First-principles data

orthorhombic AgLi₂SiF₈ (space group Cmmm) / r²SCAN / b-axis hole effective mass 1.1 m0 / effective mass of holes in the c direction 29 m0
cubic intermetallic Cr₄RuIr (space group F4̄3m) / r²SCAN / per-atom electron population of the occupied Cr(3d) states 5.2 / centre of gravity of the occupied Cr 3d states with respect to the Fermi energy -2.51 eV / per-atom electron population of the occupied Ru(4d) states 7.3 / centre of gravity of the occupied Ru 4d states with respect to the Fermi energy -2.88 eV / per-atom electron population of the occupied Ir(5d) states 7.8 / centre of gravity of the occupied Ir 5d states with respect to the Fermi energy -3.64 eV
monoclinic intermetallic CaMgCuGa (space group C2/m) / r²SCAN / EFG tensor eigenvalue Vzz for Ga 3.56 ×10²¹ V/m² / asymmetry parameter of the electric field gradient at Ga 0.15 / modulus of the gallium nuclear quadrupole coupling e²Qq/h 14.7 MHz / highest-frequency Ga NQR line 7.40 MHz
orthorhombic barium calcium iridium oxide BaCa₂IrO₅ (space group Immm) / r²SCAN / color coordinate L* 43 / CIELAB red-green coordinate a* 14 / CIE b* -1 / chroma C* 14
rhombohedral strontium zinc oxide SrZnO₂ (space group R3̄m) / r²SCAN / average Sr Bader charge 1.63 e / average Zn Bader charge 1.02 e / average O Bader charge -1.33 e
monoclinic intermetallic MnNi₃Cu (space group C2) / r²SCAN / saturation magnetisation μ_0M_s 1.17 T / spin polarization P at the Fermi energy -61 %
Ca3MnBr2Cl6 (space group C2/m) / r²SCAN+U+rVV10 / Mn local moment 4.50 μ_B
ZrAuInGa (space group Pmmm) / r²SCAN (remark: metallic, and in good metals electrons carry most of the heat) / bulk-to-shear modulus ratio 2.29 / longitudinal wave velocity 4.22 km s⁻¹ / S-wave velocity VS 2.22 km s⁻¹ / average sound velocity 2.48 km s⁻¹ / characteristic Debye temperature Θ 277 K / minimum lattice thermal conductivity 0.67 W/m·K
monoclinic bismuth cobalt gallium oxide Bi₂CoGaO₆ (space group Cm) / r²SCAN+U / elastic constant C46 -6.4 GPa
monoclinic palladium copper antimonide Pd₈Cu₂Sb (space group C2/m) / r²SCAN / per-atom electron population of the occupied Sb(5p) states 3.0 / centre of gravity of the occupied Sb 5p states with respect to the Fermi energy -4.88 eV
cubic intermetallic Cu₂ZrIn (space group Fm3̄m) / r²SCAN / dNN(Cu–In) 2.77 angstrom / dNN(Cu–Zr) 2.77 angstrom
Pb2UF8 (space group I4/mmm) / r²SCAN+U / 300 K effective density of valence-band states NV 1e+20 cm⁻³ / splitting between the top valence band and the next same-spin band 0.07 eV / depth of the opposite-spin valence-band top below the VBM 2.13 eV
monoclinic sodium lanthanum osmium oxide NaLa₂OsO₆ (space group P2₁/c) / r²SCAN / elastic constant C44 65.1 GPa / elastic constant C55 51.6 GPa / elastic constant C66 65.1 GPa / elastic constant C15 -0.9 GPa / elastic constant C25 -9.9 GPa / elastic constant C35 10.0 GPa
Gd6PuO12 (space group R-3) / r²SCAN+U / EFG tensor eigenvalue Vzz for Gd -21.8 ×10²¹ V/m² / asymmetry parameter of the electric field gradient at Gd 0.32 / modulus of the gadolinium nuclear quadrupole coupling e²Qq/h 668 MHz / highest-frequency Gd NQR line 340 MHz
cubic chromium iron arsenide CrFeAs (space group F4̄3m) / r²SCAN / per-atom electron population of the occupied As(4p) states 4.0 / centre of gravity of the occupied As 4p states with respect to the Fermi energy -4.38 eV
post-perovskite PtCaO₃ / r²SCAN / electron effective mass along [100] 0.77 m0 / electron effective mass along the b axis 1.1 m0 / electron mass parallel to the c-axis 6.9 m0
orthorhombic zirconium zinc oxide Zr₄ZnO₂ (space group Cmcm) / r²SCAN / EFG tensor eigenvalue Vzz for Zn 2.01 ×10²¹ V/m² / asymmetry parameter of the electric field gradient at Zn 0.12 / modulus of the zinc nuclear quadrupole coupling e²Qq/h 5.92 MHz / highest-frequency Zn NQR line 1.77 MHz / EFG tensor eigenvalue Vzz for O 2.02 ×10²¹ V/m² / asymmetry parameter of the electric field gradient at O 0.59
tetragonal cerium plutonium oxide CePu₄O₁₀ (space group I4/mmm) / r²SCAN / dNN(Pu–O) 2.33 angstrom / dNN(Ce–O) 2.35 angstrom
tetragonal intermetallic CaZn₂Ga₂ (space group I4/mmm) / r²SCAN / average Ca Bader charge 1.39 e / average Zn Bader charge -0.14 e / average Ga Bader charge -0.56 e
tetragonal intermetallic RhAu₂Zn (space group P4/mmm) / r²SCAN / interband contribution to ε2 at 0.5 eV 60 / interband contribution to ε2 at 0.75 eV 46 / interband contribution to ε2 at 1 eV 24 / interband contribution to ε2 at 1.25 eV 19 / interband contribution to ε2 at 1.5 eV 18 / interband contribution to ε2 at 2 eV 16
cubic francium sodium ytterbium chloride Fr₂NaYbCl₆ (space group Fm3̄m) / r²SCAN+rVV10 / volume per atom 30.1 Å^3/atom
hexagonal potassium lithium sulfide KLiS (space group P6₃/mmc) / r²SCAN shifted to the HSE06 gap / RI (long-wavelength limit) 1.85 / ε∞ 3.43 / optical constant n at 589 nm 1.91 / Δn(λ → ∞) 0.061 / birefringence value (Δn) at λ = 589 nm 0.078 / reciprocal dispersive power 20
monoclinic bismuth manganese tin oxide BiMnSnO₆ (space group Pc) / r²SCAN+U / E_f -1.58 eV atom⁻¹
orthorhombic HgRb₂BrCl₃ (space group Immm) / r²SCAN+rVV10 / average atomic basin volume of rubidium from Bader analysis 30.1 Å3 / average atomic basin volume of mercury from Bader analysis 19.1 Å3 / average atomic basin volume of bromine from Bader analysis 33.9 Å3 / average atomic basin volume of chlorine from Bader analysis 36.0 Å3